- Ba₅K₂F₁₂ (111) [P1, no. 1]: r2SCAN+rVV10 surface energy per unit area 0.39 J m-2
- MgPtBi [F-43m]: r2SCAN+rVV10 cell volume per atom 22.2 A^3/atom
- InAcLi₂Se₄ [I4̄2m, no. 121]: r2SCAN ionisation energy of a hydrogen-like donor 54.1 meV, donor Bohr radius 9.1 Å, total (electronic + ionic) dielectric constant ε_0 for screening of a point charge 14.8
- LiFeAsO3 [P1]: r2SCAN+U magnetization M 0.00 μ_B/atom
- CaHf(PO4)2 [C2/m]: HSE06 calculated minimum direct band gap 6.24 eV, calculated density 4.26 g/cc, signed distance to the hull of all other phases (positive above) 32 meV per atom
- GeSi₃O₈ [P3₂21, no. 154]: HSE06 calculated minimum direct band gap 7.03 eV, calculated band gap with SOC 6.97 eV
- Pb₃Zr₆C₄ [R3m, no. 160]: r2SCAN magnetization M 0.00 μ_B/atom
- Pa₇Ca₈TeF₄₈ [I4mm, no. 107]: HSE06 calculated VBM–CBM gap 3.52 eV
- AgLa₆Sb₅ (111) [Cmcm, no. 63]: r2SCAN vacuum work function 3.49 eV
- U5Ge3 [I4/mcm]: PBEsol calculated density 14.68 g/cc, signed distance to the hull of all other phases (positive above) 208 meV per atom, DOS(E_F) 2.49 per eV per atom
- TaTlF₆ (112̄0) [R3̄, no. 148]: r2SCAN ΔE_ads(H₂O) with the XC functional of this run -0.42 eV
- Zn3Re4O17 [P-3m1]: r2SCAN formation energy -1.66 eV atom⁻¹
- Zr₄Sc₈Cs₃O₈N₈ [P321, no. 150]: r2SCAN+rVV10 formation energy -2.66 eV atom⁻¹
- hexagonal Y₃Ge₅ [P6̄2c, no. 190]: r2SCAN compression modulus 82 GPa
- CdW₂Ti [P4/nmm, no. 129]: r2SCAN magnetization M 0.00 μ_B/atom
- LiSi₃CN₃ [Cmc2₁, no. 36]: r2SCAN hole self-trapping energy 0.47 eV, STH level depth 1.21 eV